DFT results

According to r2SCAN+D3(BJ), a (1 1 0)-oriented surface of Zr2ZnIn (P4/mmm) (6.4 Å film) has a work function of 3.73 eV.